Compound  Case  Theory  Remark  Result
amorphous SiO2  one CH4 molecule, at one cell's bottleneck, in a ring of 9 Si and 9 O atoms, centred 2.59 Å from the nearest atom of the undisturbed glass, closest contact H to O 2.31 Å  transition-state theory on r²SCAN+rVV10  not checked against measurements; a learned potential made the glass; uncertain by an order of magnitude or more; a real film may be far more permeable  log10 P at 25 °C for that cell (dilute-gas permeability P in mol/(m·s·Pa)) -19.7; log10 P at 200 °C for that cell (dilute-gas permeability P in mol/(m·s·Pa)) -17.8; log10 P at 400 °C for that cell (dilute-gas permeability P in mol/(m·s·Pa)) -16.8; log10 P at 900 °C for that cell (dilute-gas permeability P in mol/(m·s·Pa)) -15.7
porous organosilicate glass (SiCOH) with two methyl groups to three Si (modelled as Si27C18O45H54)  one Ar atom  transition-state theory on PBE0-D3(BJ) on r²SCAN+rVV10 geometries  not checked against measurements; the glass is a bond-switching model; may be far too high, as there is hardly a barrier; uncertain by an order of magnitude or more; a real film may be far more permeable; in some cells the top is approximate, as no saddle converged  log10 of the permeation coefficient in mol/(m·s·Pa) (low-pressure limit, 25 °C, median of 5 cells) -11.1; log10 of the permeation coefficient in mol/(m·s·Pa) (low-pressure limit, 200 °C, median of 5 cells) -11.6; log10 of the permeation coefficient in mol/(m·s·Pa) (low-pressure limit, 400 °C, median of 5 cells) -11.9